sulfur vacancy in free-standing single-layer GaS was studied in rev-vdW-DF2, where its q at E_F = E_VBM + E_g/2 equals 0.00 e.
Within r2SCAN on r2SCAN+rVV10 geometries, a surface W atom (bonded to 10 W, and to Mo of the adsorbate; level with the adsorbate-free surface's top heavy atom) beside the adsorbed product of the step MoO2Cl2 → MoO2Cl* + Cl* on bare W(110) slab (adsorbed at an areal density of 0.88/nm²) (remark: the product may have lower forms) is found to have a ground-state q_Bader(W) of 0.00 e and a Bader charge on W in the core-hole state, including the charge of the hole of -0.63 e.
Within DFT (r2SCAN), an In atom (bonded to 5 O; 3.49 Å from the defect) at interstitial H (charge -1; as a hydroxyl; nearest metals Zn at 2.5 Å, In at 2.5 Å, In at 2.5 Å, In at 2.7 Å and Zn at 2.9 Å) in non-crystalline In–Ga–Zn oxide with [In]:[Ga]:[Zn] = 4:2:3 (remark: not checked against measurements; a learned potential made the glass; it may ionize in a larger cell; metals trap two of the electrons, and in HSE06 such forms are almost never as stable as charge +1; without the cell's charged background, about 0.2 eV higher per unit of positive charge; with the core hole its sign may differ) is found to have an initial-state In 1s core-level shift (CLS) from the mean In binding energy in the defect-free film of 0.13 eV and an In 1s binding energy shift without final-state effects, relative to the same atom in the absence of the defect of -0.05 eV.
An O atom (bonded to 2 In and 1 Zn at 1.91 to 2.08 Å) in low-density non-crystalline InGaZnO4 (mass density 5.53 g/cm³) (quenched structure 2, no defects) was studied in LAK on r2SCAN geometries (remark: such values missed their lab check; a learned potential made the glass), where its nuclear quadrupole coupling constant C_Q of ¹⁷O equals 4.24 MHz.
Within r2SCAN+rVV10, HfCp(NMe2)3 adsorbed on bare Cu(111) (adsorbed as the whole molecule, 0.67 per square nanometre) is found to have a surface distortion energy of 0.62 eV, an E_def(adsorbate) of 1.16 eV, an adsorbate-slab interaction energy, excluding deformation energies of -3.29 eV and a ΔE_c,nl on adsorption (nonlocal dispersion term) of -1.21 eV.
Within LAK on r2SCAN geometries, an O atom (neighbours Ga at 1.87 Å (which has 3 O), Zn at 2.14 Å (5 O), In at 2.21 Å (5 O), In at 2.32 Å (5 O); 2.86 Å from the defect) at an O vacancy (charge +1; the missing O was bonded to 2 Ga and 1 Zn; nearest metals Ga at 1.8 Å, Ga at 1.9 Å, Zn at 2.2 Å, Zn at 3.6 Å and Zn at 3.7 Å) in amorphous In-Ga-Zn oxide (In:Ga:Zn = 1:4:1) (remark: not checked against measurements; a learned potential made the glass; this form is never the stable one in HSE06) is found to have a ¹⁷O Fermi contact term of -39.0 MHz, a ¹⁷O hyperfine coupling A_xx (smallest-magnitude principal value) of -28.2 MHz, an intermediate-magnitude principal value of the ¹⁷O hyperfine tensor of -28.5 MHz and a ¹⁷O hyperfine coupling A_zz (largest-magnitude principal value) of -60.3 MHz.
SiClF3(ads) → SiClF2(ads) + F(ads) on hexagonal MoSi2(10-11) (Si termination) was studied in rev-vdW-DF2 (remark: not checked against measurements), where its ΔE of reaction with adsorbates at infinite separation equals -0.32 eV.
Within r2SCAN+rVV10, SiH4* on rutile SnO2(110) fluorinated with 4.7 on-top and 4.7 bridging F per nm² (adsorbed as the whole molecule, 0.78 per square nanometre) (remark: at best metastable, as a reacted form is lower in r2SCAN+rVV10) is found to have a net Bader charge of the adsorbate of 0.04 e and an E_vac(after adsorption) − E_vac(before adsorption) of -0.09 eV.
Within ωB97X-D3(BJ), the product complex of the gas-phase ligand exchange Al(C2H5)3 + AlH3 → AlH(C2H5)2 + AlH2(C2H5) (singlet) is found to have a S_rel (298 K, 1 bar, separated reactants as zero) of -151.5 J/(mol K), a length of the additional Al–Al bond between the two reactants of 2.59 Å, an Al-Al Mayer index, additional bond between the reaction partners of 0.36, a length of the extra aluminum-hydrogen bond connecting the two reaction partners of 1.76 Å, a Mayer bond order of the additional Al–H bond between the two reactants of 0.45 and a Σq_Hirshfeld (atoms of reactant 1) of -0.02 e.
The N–N complex (N(i)–N(i)) in monoclinic HfO2 (charge -1, spin 1/2, about Ci symmetry, nucleus: Hf with 7 O at 2.09 to 2.35 Å and 2 N at 2.12 to 2.82 Å, 2.12 Å from the atom with the most spin, mean of 2 alike) was studied in hybrid DFT (HSE06) (remark: hardly checked against measurements for such a metal; the orbital term is left out, and may be large; the isotropic part lacks core polarization), where its isotropic component of the ¹⁷⁷Hf hyperfine tensor equals 106 MHz and its ¹⁷⁷Hf anisotropic hyperfine parameter b (A∥ = a + 2b) equals 11.0 MHz.
The reaction N-H* + HfCl4 → N-HfCl3* + HCl at a full inhibitor layer of benzoic acid (bound by PhCOOH + NH2* → C7H5O2* + NH3; 4.3 per nm²), less one molecule per cell, on NH2/NH-terminated amorphous Si3N4 (4.3 NH2/nm², 4.3 NH/nm²) (1.16 nm² surface unit cell, gas-phase pressure of 10 Pa) was studied in transition-state theory on r2SCAN+rVV10 (remark: not checked against measurements; its edge-sharing tetrahedra may be unusually reactive; one patch of a glass that a learned potential made; the slab has a lower form; with estimated vibrations), where its log10 of the site-normalized net reaction rate in s⁻¹ at 150 °C, with competing channels neglected equals -14.0, its log10 of the site-normalized net reaction rate in s⁻¹ at 250 °C, with competing channels neglected equals -11.7 and its log10 of the site-normalized net reaction rate in s⁻¹ at 350 °C, with competing channels neglected equals -10.1.
Within ωB97M-V//r2SCAN+rVV10, octafluorocyclobutane adsorbed on hydroxylated wurtzite ZnO(10-10), with 3.0 terminal OH, 3.0 bridging OH and 3.0 H2O per nm² (adsorbed as the whole molecule, 0.75 per square nanometre) (remark: not checked against measurements) is found to have an adsorption energy E_ads (negative = exothermic) of -0.51 eV.
Within DFT (r2SCAN), P21/c-phase ZrO2 with 12.5% of the cation sites taken by Nb and 6.25% of the anion sites taken by N (0 GPa, Zr28Nb4O60N4 quasirandom supercell, single configuration) (remark: not checked against measurements) is found to have an energy difference from the polar Pca2_1 phase, E − E(Pca2_1) of -60.4 meV per formula unit.
Within harmonic transition-state theory on RPBE//rev-vdW-DF2, the reaction Al(CH3CH(CH2)CH3)* + H* → Al* + CH3CH(CH3)CH3* on Al-terminated RuAl(100) is found to have a log10 of the reverse reaction rate per site in s⁻¹ at unit coverages and 300 °C of -2.8.
Within ωB97M-V//ωB97X-D3(BJ), the gas-phase dissociation MoCp2(OMe)2⁻ (rearranged) → MoCp2(OMe) + OCH3⁻ (remark: not checked against measurements; a ground state's spin is unsure) is found to have an E_diss at 0 K of 1.62 eV.
Within LDA on r2SCAN+rVV10 geometries, a free-standing (100) film of 5 cation layers cut from non-polar orthorhombic (Pbcn) ZrO2 (indexed on a 5.0 × 5.6 × 5.2 Å cell, bare) (remark: not checked against measurements) is found to have a bulk energy of the parent phase with respect to monoclinic P21/c bulk of 198.1 meV per cation.